La2NiPt4As3 in P-4m2 by r²SCAN -> V$_{zz}$ at the La nucleus -2.86 ×10²¹ V/m², EFG asymmetry (La) 0.90, unsigned quadrupole coupling constant (QCC) of La 14.2 MHz, maximum lanthanum nuclear quadrupole resonance (NQR) frequency 2.79 MHz, V$_{zz}$ at the Ni nucleus -2.39 ×10²¹ V/m², EFG asymmetry (Ni) 0.00
Ir$_{4}$Si$_{3}$Sn in Pm by r²SCAN -> V$_{zz}$ at the Sn nucleus -13.2 ×10²¹ V/m², EFG asymmetry (Sn) 0.34
C14H10IN in Cc by r2SCAN+rVV10 -> V$_{zz}$ at the N nucleus -7.97 ×10²¹ V/m², EFG asymmetry (N) 0.08, unsigned quadrupole coupling constant (QCC) of N 3.94 MHz, maximum nitrogen nuclear quadrupole resonance (NQR) frequency 3.03 MHz, V$_{zz}$ at the I nucleus 118 ×10²¹ V/m², EFG asymmetry (I) 0.07
Cu$_{6}$Ga$_{6}$La in Immm by r²SCAN -> V$_{zz}$ at the La nucleus -4.96 ×10²¹ V/m², EFG asymmetry (La) 0.66, unsigned quadrupole coupling constant (QCC) of La 24.7 MHz, maximum lanthanum nuclear quadrupole resonance (NQR) frequency 5.05 MHz
As$_{3}$Cd$_{2}$PSi$_{2}$ in C2 by r²SCAN -> V$_{zz}$ at the Cd nucleus 6.33 ×10²¹ V/m², EFG asymmetry (Cd) 0.20, V$_{zz}$ at the Si nucleus -0.28 ×10²¹ V/m², EFG asymmetry (Si) 0.56, V$_{zz}$ at the P nucleus -5.14 ×10²¹ V/m², EFG asymmetry (P) 0.83
AlBaIn in Pnma by r²SCAN -> V$_{zz}$ at the Ba nucleus 7.53 ×10²¹ V/m², EFG asymmetry (Ba) 0.36, unsigned quadrupole coupling constant (QCC) of Ba 43.0 MHz, maximum barium nuclear quadrupole resonance (NQR) frequency 22.0 MHz, V$_{zz}$ at the In nucleus -1.44 ×10²¹ V/m², EFG asymmetry (In) 0.46
hexagonal zirconium ruthenium phosphide by r²SCAN -> V$_{zz}$ at the Zr nucleus -4.12 ×10²¹ V/m², EFG asymmetry (Zr) 0.59, unsigned quadrupole coupling constant (QCC) of Zr 17.5 MHz, maximum zirconium nuclear quadrupole resonance (NQR) frequency 4.97 MHz, V$_{zz}$ at the Ru nucleus -3.73 ×10²¹ V/m², EFG asymmetry (Ru) 0.63
AlCuFeO$_{4}$ in P4$_{1}$22 by r2SCAN+U -> V$_{zz}$ at the Cu nucleus -24.7 ×10²¹ V/m², EFG asymmetry (Cu) 0.00, unsigned quadrupole coupling constant (QCC) of Cu 131 MHz, maximum copper nuclear quadrupole resonance (NQR) frequency 65.7 MHz, V$_{zz}$ at the Fe nucleus 3.57 ×10²¹ V/m², EFG asymmetry (Fe) 0.69